Calculated properties

## Ti2CoCu (P4/mmm)
GGA-PBEsol results
enthalpy of formation: -0.23 eV/atom

## Ca2CuNi2O5 (Cmmm)
PBE+U results
enthalpy of formation: -1.85 eV/atom

## Li2CuIn (Fm-3m)
PBEsol+D3(BJ) results
enthalpy of formation: -0.16 eV/atom

## BaIn2Si2O8 (P-3)
SevenNet-l3i5 (machine-learned potential) results
enthalpy of formation: -2.36 eV/atom